Simulation summary

tetragonal Fe4CoGa (P4/mmm), Zn(Ga) defect, 1 of 4 replaced by r2SCAN+rVV10 -> substitution energy E_sub 0.3 eV
Pd5AgP (P4/mmm), Cd substituting for Ag, 1 in 4 by PET-MAD-S 1.6 (machine-learned potential) -> substitution energy E_sub -1.2 eV
hexagonal yttrium indium oxide (P63cm), Sb(In) defect, 1 of 6 replaced by MACE-MPA-0 (machine-learned potential) -> substitution energy E_sub 1.3 eV
tetragonal BaMgGa (P4/nmm), Cd(Ga) defect, 1 of 8 replaced by LDA (remark: doubtful: it includes the strain energy of another functional's geometry) -> substitution energy E_sub 0.4 eV
1T-titanium disulfide, Lu(Ti) defect, 1 of 9 replaced by r2SCAN+D3(BJ) -> substitution energy E_sub -0.2 eV
Li3NbO4 (I-43m), Sr substituting for Nb, 1 in 4 by GGA-PBEsol -> substitution energy E_sub 9.7 eV
monoclinic Y2IrSi2 (C2/m), Zn(Si) defect (next to 1 Ir, 1 Si and 7 Y), 1 of 12 replaced by r2SCAN+rVV10 -> substitution energy E_sub 1.1 eV
monoclinic Cu2HgSnSe2Te2 (C2), Bi(Se) defect, 1 of 8 replaced by HSE (remark: doubtful: it includes the strain energy of another functional's geometry) -> substitution energy E_sub 1.7 eV
ferroelectric LiNbO3 (R3c), In substituting for Li, 1 in 8 by GGA-PBEsol -> substitution energy E_sub 4.1 eV
K6InTe4Cl (P63mc), Sb substituting for Te (4-fold site), 1 in 8 by r2SCAN+D3(BJ)-ATM -> substitution energy E_sub 2.3 eV
rhombohedral IGZO (InGaZnO4) (R3m), B(Ga) defect, 1 of 4 replaced by r²SCAN -> substitution energy E_sub 1.4 eV
tetragonal Ca3AsClBr2 (P4/mmm), Se(As) defect, 1 of 4 replaced by PET-OMat-S+D3(BJ) (machine-learned potential) -> substitution energy E_sub -0.8 eV
chalcopyrite cadmium germanium arsenide, Mg(Ge) defect, 1 of 8 replaced by MACE-MPA-0 (machine-learned potential) -> substitution energy E_sub -0.3 eV
monoclinic Mn3Rh2Se8 (C2/m), Ir(Rh) defect, 1 of 4 replaced by r²SCAN (remark: not the ground state) -> substitution energy E_sub 0.5 eV
triclinic CaGe2O5, Ba(Ca) defect, 1 of 4 replaced by GGA-PBEsol -> substitution energy E_sub 1.0 eV
rhombohedral magnesium cyanamide (MgCN2) (R-3m), As(N) defect, 1 of 32 replaced by SevenNet-l3i5 (machine-learned potential) -> substitution energy E_sub 3.8 eV
Heusler MnCo2Si, Mg(Si) defect, 1 of 8 replaced by MS-PBEl (remark: doubtful: it includes the strain energy of another functional's geometry) -> substitution energy E_sub 2.2 eV
Sc2GeTe (R3m), Sb substituting for Te, 1 in 7 by HSE (remark: doubtful: it includes the strain energy of another functional's geometry) -> substitution energy E_sub 1.1 eV
B2 MnPd, Si(Pd) defect, 1 of 16 replaced by AM05 (remark: doubtful: it includes the strain energy of another functional's geometry) -> substitution energy E_sub 0.4 eV
monoclinic zirconium dioxide (P21/c), Ge(O) defect (3-fold site), 1 of 16 replaced by GGA-PBEsol -> substitution energy E_sub 9.2 eV
tetragonal ZrNi2Si2 (I4/mmm), Ga(Ni) defect, 1 of 10 replaced by HSE -> substitution energy E_sub 1.2 eV
tetragonal CrNi8 (I4/mmm), Zn(Ni) defect (next to 1 Cr and 11 Ni), 1 of 24 replaced by SevenNet-0 (machine-learned potential) -> substitution energy E_sub -0.3 eV
YNiZn4 (P-6m2), Li substituting for Zn (6-fold site), 1 in 24 by r²SCAN -> substitution energy E_sub 0.3 eV
MgCu2-type BaPt2, Cu(Pt) defect, 1 of 16 replaced by HSE -> substitution energy E_sub 1.2 eV
tetragonal Zr2TiC3 (I4/mmm), W(Ti) defect, 1 of 5 replaced by MACE-MPA-0 (machine-learned potential) -> substitution energy E_sub 1.1 eV
chalcopyrite cadmium tin arsenide, Bi(Cd) defect, 1 of 8 replaced by PET-OMAD-S+D3(BJ) (machine-learned potential) -> substitution energy E_sub 1.2 eV
Pd2Ge (P31m), Bi substituting for Pd (11-fold site), 1 in 18 by PET-OMAD-S (machine-learned potential) -> substitution energy E_sub 1.8 eV
monoclinic bis(hydrazine)manganese(II) chloride (MnN4H8Cl2) (C2/m), C(N) defect, 1 of 12 replaced by GGA-PBEsol -> substitution energy E_sub 0.6 eV
MgLa2CoC (P4/mmm), Si substituting for C, 1 in 6 by PET-OMAD-S (machine-learned potential) -> substitution energy E_sub 0.1 eV
orthorhombic Y3AlO6 (Cmc21), Co(Al) defect, 1 of 4 replaced by r²SCAN -> substitution energy E_sub 5.4 eV
HfGa2-type TiAl2, Ni(Al) defect (next to 8 Al and 4 Ti), 1 of 16 replaced by HSE -> substitution energy E_sub -0.1 eV
orthorhombic YPd5Al2 (Fmmm), Sn(Al) defect, 1 of 8 replaced by rev-vdW-DF2 (remark: doubtful: it includes the strain energy of another functional's geometry) -> substitution energy E_sub 2.0 eV